Calculated properties

## ordered In0.5Ga0.5AlO3 [R3, rhombohedral]
DFT (PBE) results
formation energy: -2.3 eV per atom

## ordered PbGe0.5Si0.5O4 [C2/m, monoclinic]
DFT (PBE) results
formation energy: -1.3 eV per atom

## PbHgSeTe [R3m]
SCAN results
remark: doubtful: it includes the strain energy of another functional's geometry
formation energy: -0.2 eV per atom

## 1T-rhodium ditelluride
DFT (LDA) results
remark: doubtful: it includes the strain energy of another functional's geometry
formation energy: -0.3 eV per atom

## LuV4P2 [P42/mnm]
DFT (PBE) results
formation energy: -0.8 eV per atom

## LaBiLu2O6 [P-3m1]
DFT (r2SCAN) results
formation energy: -3.1 eV per atom

## beta-tin(IV) nitride, started as P63/m
r2SCAN+D3(BJ)+SOC results
formation energy: 0.2 eV per atom

## Ba2Zr2Se3Te3 [P-6m2]
MACE-MPA-0 (machine-learned potential) results
formation energy: -1.4 eV per atom

## vanadium dioxide (VO2) [I4/m, tetragonal]
DFT (PBE) results
formation energy: -2.3 eV per atom
lab value: V2O4 (P21/c): formation enthalpy = -342 kcal/mol (298 K)

## W3VS5Se3 [P3m1]
DFT (PBEsol) results
remark: doubtful: it includes the strain energy of another functional's geometry
formation energy: -0.8 eV per atom

## cubic perovskite AlBiO3, started as R-3m
MACE-MPA-0 (machine-learned potential) results
formation energy: -2.2 eV per atom

## Ag6AlSn [Pmm2]
r2SCAN+rVV10 results
remark: doubtful: it includes the strain energy of another functional's geometry
formation energy: 0.0 eV per atom